low-density a-InGaZnO₄ (ρ = 5.24 g/cm³), O atom (bonded to 3 In and 1 Zn; 2.85 Å from the defect) at an O vacancy (charge 0; the missing O was bonded to 2 In and 2 Zn; nearest metals In at 1.5 Å, Zn at 2.3 Å, In at 2.3 Å, Zn at 3.3 Å and Ga at 3.4 Å) by LAK on r²SCAN geometries (remark: such values missed their lab check; a learned potential made the glass) -> electric quadrupole coupling constant C_Q of the O-17 nucleus 2.33 MHz